Simulation summary

crystal & space group & case & functional & V/N [A^3/atom] \\
\hline
Nb3Co3SnGeSi2 & Pm & -1% uniaxial strain along [100] & r2SCAN & 15.4 \\